Al₂O₃ on the cation-terminated In₀.₅Ga₀.₅As(001) surface, O atom (bonded to 1 Al at 1.77 Å and 1 Ga at 1.80 Å with an angle of 116°; 1.8 Å from the defect's centre; 0.1 Å into the amorphous Al2O3 from the interface) at a Ga dangling bond (backed by two As and one O) (charge +1; 0.9 Å into the In0.5Ga0.5As from the interface) in a stack | PBEsol ΔSCF on HSE06 geometries (remark: atoms' shifts narrowly missed their lab check; one small model of the interface; the alloy is an ordered stand-in) | core-level O 1s binding-energy shift (relative to the mean line inside the amorphous Al2O3 without the defect) -0.90 eV | initial-state part of the O 1s shift (relative to the mean line inside the amorphous Al2O3 without the defect) 0.51 eV | final-state (screening) part of the O 1s shift (relative to the mean line inside the amorphous Al2O3 without the defect) -1.41 eV
low-cristobalite SiO₂(101) (single-silanol coverage: 4.9 nm⁻²), band of the umbrella of CH3 bonded to N (mixed with the antisymmetric deformation of CH3 bonded to Si; 2 modes per cell) at the reacting site after the step O-H* + SiMe2(NMe2)2 → O-SiMe2(NMe2)* + HNMe2, 1.6 nm² cell | DFT-PBEsol (remark: such values missed their lab check in r2SCAN+rVV10; the product may have lower forms) | harmonic wavenumber (intensity-weighted mean) 1389 cm-1
CuAl2 (I4/mcm), 0.2 at.% excess Al | RPBE + transition-state theory with r2SCAN vibrations (remark: the same calculation in r2SCAN missed its lab check on diffusion in compounds; a lower path may exist) | Arrhenius activation energy at 300 °C of the net-transport (not tracer) diffusivity of whole formula units (in the basal plane) 1.78 eV | log10 of the net-transport (not tracer) diffusivity of whole formula units in cm²/s at 100 °C (in the basal plane) -24.5 | log10 of the net-transport (not tracer) diffusivity of whole formula units in cm²/s at 300 °C (in the basal plane) -16.1 | log10 of the net-transport (not tracer) diffusivity of whole formula units in cm²/s at 400 °C (in the basal plane) -13.8
amorphous oxide with a metal composition of In:Ga:Zn = 1:1:4, Zn atom (neighbours O at 1.90, 1.95, 2.02 and 2.41 Å; nearest metal Zn at 2.74 Å; 3.15 Å from the defect) at an O vacancy holding one H (charge 0; as H on metal; the missing O was bonded to 4 Zn; nearest metals Zn at 1.5 Å, Zn at 2.3 Å, Zn at 2.9 Å, Zn at 3.1 Å and Zn at 3.2 Å) | LAK on r2SCAN geometries (remark: not checked against measurements; a learned potential made the glass; it may ionize in a larger cell; the isotropic part lacks core polarization; this form is never the stable one in HSE06) | isotropic ⁶⁷Zn hyperfine coupling 25.2 MHz | principal ⁶⁷Zn hyperfine value (smallest in size) 20.7 MHz | principal ⁶⁷Zn hyperfine value (middle in size) 25.4 MHz | principal ⁶⁷Zn hyperfine value (largest in size) 29.4 MHz